First-principles data

AlInGe$_{2}$Se$_{2}$ (space group #160)
functional: r2SCAN+rVV10
enthalpy of formation: -0.5 eV atom⁻¹

PtNiSiP$_{2}$Se (space group #29)
functional: r2SCAN+rVV10
enthalpy of formation: -0.6 eV atom⁻¹